First-principles data

crystal & symmetry & case & functional & remark & polycrystalline transverse sound velocity [km s⁻¹] & elastic-constant Debye temperature T$_{D}$ [K] \\
\hline
Ba$_{5}$Sr$_{3}$Ca$_{2}$Zn$_{2}$ & I4mm, No. 107 & I4mm order with 53% unlike pairs & PBEsol & - & 1.574 & 146.8 \\
TaNi$_{4}$ & R$\bar{3}$m, No. 166 & - & PBEsol & - & 2.441 & 355.7 \\
InAlS$_{2}$ & Cm, No. 8 & - & r2SCAN & - & 2.128 & 240.2 \\
NbCo$_{4}$Ge$_{3}$ & I4/mmm, No. 139 & - & r2SCAN & doubtful: it relaxed to a cell whose proportions differ from the given one's by over 8% & 2.297 & 331.0 \\